GFN1-xTB (tight binding) run on ordered Si0.5Ge0.5 [Cmc2_1] finished: volume = 23.2 Å³/atom
GGA-PBEsol run on InAl2BSb4 [R3m], substitutional Si impurity at the B site, 1 in 4 (remark: doubtful: it includes the strain energy of another functional's geometry) finished: substitution energy = -1.38 eV
DFT-LDA run on InAlNSb [P3m1] finished: density of states within about 0.2 eV of the Fermi level = 0.245 states/eV per atom
LAK run on ZrO2 [P42/nmc], (100) surface, 9.0 Å film finished: ionization energy = 5.42 eV
EAM (force field) run on Al2Cu [P-3m1], (10-10) face, 12.5 Å film finished: surface energy = 1.24 J/m2
GGA-PBEsol run on In4Ga2As3Sb3 [C2] finished: mean distance from As to its 4 nearest neighbours = 2.595 Å
GGA-PBEsol run on In2NP [P3m1], (11-20) face, 5.7 Å film finished: ionization energy = 5.22 eV
GGA-PBEsol run on CdPbSTe [R3m], (11-20) face, 6.3 Å film finished: ionization energy = 5.02 eV